Computed values

Compound & Space group & Method & Volume [Å³/atom] \\
\hline
tetragonal B4InPSb4 & I-4 & r²SCAN+rVV10 & 18.9 \\
rhombohedral cadmium bromide & R-3m & PET-OMAD-S+D3(BJ) (machine-learned potential) & 26.8 \\